Calculations on Rb2NiCl6 [Fm-3m] with r2SCAN+U+rVV10 yield a mass-specific isochoric heat capacity at 298 K of 0.475 J/(g K).

With r2SCAN meta-GGA, we obtain for GdOF [R-3m] a mass-specific isochoric heat capacity at 298 K of 0.329 J/(g K).

With r2SCAN meta-GGA, we obtain for CaZn2As2 [P-3m1] a mass-specific isochoric heat capacity at 298 K of 0.371 J/(g K).

Calculations on MgMnTi2O6 [R3] with r2SCAN+U yield a mass-specific isochoric heat capacity at 298 K of 0.688 J/(g K).

Calculations on Mn3TeO6 [R-3] with r2SCAN+U yield a mass-specific isochoric heat capacity at 298 K of 0.503 J/(g K).

With r2SCAN meta-GGA, we obtain for BeSnAsP [I2_12_12_1] a mass-specific isochoric heat capacity at 298 K of 0.361 J/(g K).

Calculations on chalcopyrite CuAlS2 [I-42d] with r2SCAN meta-GGA yield a mass-specific isochoric heat capacity at 298 K of 0.557 J/(g K).

Calculations on AuSeO3 [P-1] with r2SCAN+rVV10 yield a mass-specific isochoric heat capacity at 298 K of 0.293 J/(g K).

Calculations on BaGeSe2 [Pmc2_1] with r2SCAN+rVV10 yield a mass-specific isochoric heat capacity at 298 K of 0.262 J/(g K).

Calculations on NiPS3 [R-3] with r2SCAN+rVV10 yield a mass-specific isochoric heat capacity at 298 K of 0.570 J/(g K).

With r2SCAN+rVV10, we obtain for TlSmTe2 [R-3m] a mass-specific isochoric heat capacity at 298 K of 0.161 J/(g K).

With r2SCAN meta-GGA, we obtain for CuSbO3F [P-1] a mass-specific isochoric heat capacity at 298 K of 0.456 J/(g K).